Calculated properties

DFT-r2SCAN run on thallium calcium oxide Tl4CaO3 (space group C2/m, #12) finished: energy of formation = -1.24 eV/atom
DD-r2SCANH run on NaLiB2C2 (space group P63/mmc, #194) finished: excess of the least direct gap over the band gap by DD-r2SCANH = 0.01 eV
r2SCAN+rVV10 run on TlTaW2Se6 (space group P-62m) finished: bulk modulus = 46 GPa
DFT-r2SCAN run on lithium bismuth sulfide LiBiS2 (space group Pnma, #62) finished: bulk modulus = 33 GPa
DFT-r2SCAN run on Li4C4Bi (space group P-3m1, #164) finished: computed band gap = 0.00 eV
PBEsol, with HSE06's band energies run on Th2CO2 (space group P-3m1), carriers: both finished: electron mobility from full matrix elements, along the best axis = 92 cm²/(V s), electron mobility in the basal plane, where the crystal is tetragonal, trigonal or hexagonal = 89 cm²/(V s), electron mobility along c, where the crystal is tetragonal, trigonal or hexagonal = 92 cm²/(V s), weighted electron mobility, the mobility times the density-of-states mass to the power 3/2 = 150 cm²/(V s), momentum relaxation time of electrons = 33 fs, size of the Seebeck coefficient with 10¹⁸ electrons per cm³, by that model = 480 μV/K
DFT-r2SCAN run on Cu2BeSiS4 (space group Pmn21) finished: energy of formation = -0.71 eV/atom
Boltzmann equation in r2SCAN run on wurtzite-derived beryllium silicon nitride finished: share of the lattice thermal conductivity that is tunnelling between modes at 300 K by the Boltzmann equation in r2SCAN = 0.16 %, ratio of the best direction's lattice thermal conductivity to the worst's at 300 K by the Boltzmann equation in r2SCAN = 1.04, lattice thermal conductivity in its worst direction at 300 K by the Boltzmann equation in r2SCAN = 140.83 W/(m K), mean width of the phonons, as a share of their frequency, at 300 K by the Boltzmann equation in r2SCAN = 0.16 %, mean lattice thermal conductivity in r2SCAN at 300 K = 144.46 W/(m K)
DFT-r2SCAN run on C15 ErPt2 (remark: 4f levels left out) finished: computed band gap = 0.00 eV
DFT-r2SCAN run on rhenium(III) iodide (space group R-3m, #166), (11-23) facet finished: surface energy = 0.01 J/m2
DFT-r2SCAN run on copper gold tantalum telluride Cu2AuTaTe4 (space group P-42m, #111) finished: electronic permittivity by r2SCAN = 9.22
r2SCAN+rVV10 run on lutetium platinum phosphide Lu4Pt3P4 (space group P-43m, #215) finished: density = 10.42 g/cm³, energy above competing phases = 384 meV/atom, cohesive energy = 5.74 eV/atom
HSE06, intrinsic part, bands filled at 300 K run on HfTaCAs (space group P63mc) finished: spin Hall conductivity in HSE06 = -1094 ħ/e S/cm, spin Hall conductivity in HSE06 with the spin along its own flow = 195 ħ/e S/cm
DFT-r2SCAN run on aluminum silicide AlSi (space group P-1, #2) finished: energy of formation = 0.14 eV/atom
DFT-r2SCAN run on lithium copper manganese telluride LiCuMn5Te8 (space group P-42m, #111) finished: net moment = 1.40 μB/atom
DFT-r2SCAN run on NiCu7 (space group Fm-3m) finished: product of λ and the phonons' mean square energy in r2SCAN, with any correction for spin-orbit coupling = 44 meV², logarithmic mean energy of the phonons that couple = 19.0 meV